r2SCAN meta-GGA gives a Sc₃ReC₄(101) slab in #71 a specific surface energy of 2.24 J m⁻².